Computed values

Compound & System & Theory & Remark & Isotropic N-14 hyperfine coupling of the atom with the most spin (charge state +3) [MHz] \\
\hline
N on O's site with added H near the interface of amorphous SiO₂ on amorphous InGaZnO₄ (model 2) & at a depth of 3.5 Å in amorphous InGaZnO₄ from interface 2 & DFT-HSE06 & one site in one model; the passivant doesn't stay bonded at the defect; its depth differs with its charge; this method missed its lab check & 33.6 \\